Calculated properties

- Mg6Ni (P-1): r²SCAN 44 component of the elastic stiffness tensor in Voigt notation 36.2 GPa, 55 component of the elastic stiffness tensor in Voigt notation 41.3 GPa, 66 component of the elastic stiffness tensor in Voigt notation 34.0 GPa, 14 component of the elastic stiffness tensor in Voigt notation -0.4 GPa, 15 component of the elastic stiffness tensor in Voigt notation 11.4 GPa, 16 component of the elastic stiffness tensor in Voigt notation 19.3 GPa